CaY2ZrO6 (calcium yttrium zirconium oxide) (R3, rhombohedral), hydrogen interstitial defect, Δμ at the growth limit of lowest defect ΔHf
functional: r2SCAN with HSE06 band edges
defect formation energy E^f for a mid-gap Fermi level: 1.07 eV